DFT results

r2SCAN gives an O atom (bonded to 3 In; 3.87 Å from the defect) at an O vacancy (charge 0; the missing O was bonded to 2 Ga and 3 Zn; nearest metals Zn at 1.7 Å, Ga at 1.7 Å, Ga at 2.3 Å, Zn at 2.4 Å and Zn at 2.5 Å) in amorphous InGaZnO4 of low density (5.53 g/cm³) (remark: such values missed their lab check; a learned potential made the glass) a quadrupole coupling C_Q of ¹⁷O of 5.11 MHz and a field-gradient asymmetry η of 0.84.